First-principles data

Compound; System; Functional; Remark; Result
reaction Si(CH3)2(N(C(CH3)(NCH(CH3)2))(CH(CH3)2))* → iPr-amd* + Si(CH3)2* on Cu(111); iPr-amd: N,N'-diisopropylacetamidinate; rev-vdW-DF2; -; "N-Si distance in the transition state (breaking bond) 2.79 Å; magnitude of the transition state's imaginary frequency (rigid slab) 122 cm-1; net Bader charge on the adsorbate in the transition state -0.18 e; zero-point correction to the forward barrier -0.06 eV"
decomposition SiN(CH₃)₂* ⟶ N(CH₃)₂* + Si* over Si-terminated Mo₃Si(110); -; rev-vdW-DF2; -; "N-Si distance in the transition state (breaking bond) 2.77 Å; magnitude of the transition state's imaginary frequency (rigid slab) 131 cm-1; net Bader charge on the adsorbate in the transition state -0.75 e; zero-point correction to the forward barrier -0.04 eV"
reaction Si(CH3)2(N(C(CH3)(NCH3))(CH3))* → Me-amd* + Si(CH3)2* on Ni(111); Me-amd: N,N'-dimethylacetamidinate; rev-vdW-DF2; -; "N-Si distance in the transition state (breaking bond) 2.58 Å; magnitude of the transition state's imaginary frequency (rigid slab) 146 cm-1; net Bader charge on the adsorbate in the transition state -0.02 e; zero-point correction to the forward barrier -0.05 eV"
the reaction SiCl3N(C(CH3)(NCH(CH3)2))(CH(CH3)2)* → iPr-amd* + SiCl3* on Si-terminated NiSi2(111); iPr-amd: N,N'-diisopropylacetamidinate; rev-vdW-DF2; the saddle is mainly another motion than the bond's breaking; "N-Si distance in the transition state (breaking bond) 1.85 Å; magnitude of the transition state's imaginary frequency (rigid slab) 106 cm-1; net Bader charge on the adsorbate in the transition state -0.30 e; zero-point correction to the forward barrier 0.01 eV"
reaction SiN(C(CH3)(NCH3))(CH3)* → Me-amd* + Si* on Ni-terminated δ-Ni2Si(100) (axes b < a < c); Me-amd: N,N'-dimethylacetamidinate; rev-vdW-DF2; -; "N-Si distance in the transition state (breaking bond) 2.77 Å; magnitude of the transition state's imaginary frequency (rigid slab) 88 cm-1; net Bader charge on the adsorbate in the transition state 0.01 e; zero-point correction to the forward barrier -0.03 eV"
the reaction SiHN(C(CH3)(NCH3))(CH3)* → Me-amd* + SiH* on Co/Si-terminated CoSi(100); Me-amd: N,N'-dimethylacetamidinate; rev-vdW-DF2; -; "N-Si distance in the transition state (breaking bond) 2.52 Å; magnitude of the transition state's imaginary frequency (rigid slab) 50 cm-1; net Bader charge on the adsorbate in the transition state -0.28 e; zero-point correction to the forward barrier -0.02 eV"
SiN(a) → N(a) + Si(a) dissociation step on the Si-terminated (112) facet of tetragonal WSi₂; -; rev-vdW-DF2; the saddle has no imaginary mode on a rigid slab; "N-Si distance in the transition state (breaking bond) 2.46 Å; net Bader charge on the adsorbate in the transition state -1.69 e; zero-point correction to the forward barrier -0.02 eV"
the reaction SiCl2N(CH3)2* → N(CH3)2* + SiCl2* on Ni/Si-terminated NiSi(111); -; rev-vdW-DF2; -; "N-Si distance in the transition state (breaking bond) 2.80 Å; magnitude of the transition state's imaginary frequency (rigid slab) 171 cm-1; net Bader charge on the adsorbate in the transition state -0.52 e; zero-point correction to the forward barrier -0.06 eV"
SiN* → N* + Si* step on silicon-terminated TaSi₂(101̄2); -; rev-vdW-DF2; -; "N-Si distance in the transition state (breaking bond) 3.93 Å; magnitude of the transition state's imaginary frequency (rigid slab) 64 cm-1; net Bader charge on the adsorbate in the transition state -1.51 e; zero-point correction to the forward barrier -0.01 eV"
fragmentation SiIN(CH₃)₂(a) → N(CH₃)₂(a) + SiI(a) on (210)-oriented TiSi with silicon termination (axis convention b < c < a); -; rev-vdW-DF2; -; "N-Si distance in the transition state (breaking bond) 2.83 Å; magnitude of the transition state's imaginary frequency (rigid slab) 89 cm-1; net Bader charge on the adsorbate in the transition state -0.76 e; zero-point correction to the forward barrier -0.06 eV"
the reaction SiN(CH3)2* + H* → HN(CH3)2* + Si* on Si-terminated tetragonal MoSi2(112); -; rev-vdW-DF2; "the saddle is only one stage's, and another may be higher; DFT didn't follow the whole path"; "N-Si distance in the transition state (breaking bond) 1.84 Å; N-H distance in the transition state (forming bond) 1.40 Å; magnitude of the transition state's imaginary frequency (rigid slab) 1263 cm-1; net Bader charge on the adsorbate in the transition state 0.03 e; zero-point correction to the forward barrier -0.05 eV"
elementary step SiN(CH₃)₂* + * → N(CH₃)₂* + Si* on Mo(111); -; rev-vdW-DF2; -; "N-Si distance in the transition state (breaking bond) 2.45 Å; magnitude of the transition state's imaginary frequency (rigid slab) 214 cm-1; net Bader charge on the adsorbate in the transition state -0.68 e; zero-point correction to the forward barrier -0.05 eV"
SiHN(CH₃)₂* → N(CH₃)₂* + SiH* on Ru/Si-terminated RuSi(110) with the CsCl structure; -; rev-vdW-DF2; -; "N-Si distance in the transition state (breaking bond) 3.23 Å; magnitude of the transition state's imaginary frequency (rigid slab) 32 cm-1; net Bader charge on the adsorbate in the transition state -0.27 e; zero-point correction to the forward barrier -0.07 eV"